Calculated properties

Within r²SCAN+rVV10, CeI₂F in No. 194 is found to have a me* (DOS) of 19 m₀, a Nc at 300 K of 2.1e+21 per cm³, a separation between the lowest conduction band and the next one of the same spin of 0.00 eV, a hole density-of-states effective mass of 27 m₀, a valence-band effective DOS at 300 K of 3.5e+21 per cm³ and a VB1–VB2 splitting in the spin channel of the VBM of 0.00 eV.
CdZn₄Te₄Se in No. 44 was studied in r²SCAN+rVV10, where its me* (DOS) equals 0.11 m₀, its Nc at 300 K equals 9.6e+17 per cm³, its energy of the next conduction band above the lowest one equals 1.18 eV, its effective hole mass equals 0.48 m₀, its hole density-of-states effective mass equals 0.86 m₀ and its valence-band effective DOS at 300 K equals 2e+19 per cm³.
ScSeS in No. 12 was studied in r2SCAN, where its me* (DOS) equals 0.97 m₀, its Nc at 300 K equals 2.4e+19 per cm³, its energy of the next conduction band above the lowest one equals 0.75 eV, its effective hole mass equals 0.52 m₀, its hole density-of-states effective mass equals 0.74 m₀ and its valence-band effective DOS at 300 K equals 1.6e+19 per cm³.
Within r²SCAN+rVV10, the potassium thallium silver bromide K₃Tl₃AgBr₈ in No. 12 is found to have a me* (DOS) of 5.9 m₀, a Nc at 300 K of 3.6e+20 per cm³, a separation between the lowest conduction band and the next one of the same spin of 3.63 eV, an effective hole mass of 2.0 m₀, a hole density-of-states effective mass of 2.0 m₀ and a valence-band effective DOS at 300 K of 7.1e+19 per cm³.